Computed values

- Ta₄Zr₃TiSi₄ [C2/m]: DFT (r2SCAN) formation energy -0.41 eV per atom
- YCd₂AsO₆ [R3]: DFT-LDA formation energy -2.05 eV per atom
- Al₆PAs₃Sb₂ [P-4m2]: DFT (PBEsol) formation energy -0.32 eV per atom
- CaCu₂O₃ [Pmmn]: WC (remark: doubtful: it includes the strain energy of another functional's geometry) formation energy -1.38 eV per atom
- AcScTeO₆ [P312]: MACE-MPA-0+D3(BJ) (machine-learned potential) formation energy -2.73 eV per atom
- Sr2AlAsO6 [Fm-3m]: DFT-LDA formation energy -2.86 eV per atom
- InGaSbP [P4/nmm]: PET-MAD-S 1.6 (machine-learned potential) formation energy 0.04 eV per atom
- LuTaAs2 [P63/mmc]: optB88-vdW formation energy -0.81 eV per atom
- MgCN₂ [Pnma]: DFT-LDA (remark: doubtful: it includes the strain energy of another functional's geometry) formation energy -0.78 eV per atom; vs lab value: MgCN2 (R-3m): formation enthalpy -60.3 kcal/mol (298 K)
- Zr₂Ge [I4/mcm]: DFT (PBEsol) formation energy -0.81 eV per atom
- Cu2GaGe3 [P-4m2]: hybrid DFT (HSE06) formation energy 0.12 eV per atom
- Li₃TaO₄ [I-42m]: GAM formation energy -2.19 eV per atom
- Y₂Se₂Te [Immm]: DFT-LDA formation energy -1.75 eV per atom
- Sc3CuAl3Si2 [P-62m]: rSCAN (remark: doubtful: it includes the strain energy of another functional's geometry) formation energy -0.69 eV per atom
- In₃AlAs₃Sb [Pmm2]: DFT (r2SCAN) formation energy -0.38 eV per atom
- In₂SeMoO₈ [Cmmm]: DFT-LDA (remark: doubtful: it includes the strain energy of another functional's geometry) formation energy -1.76 eV per atom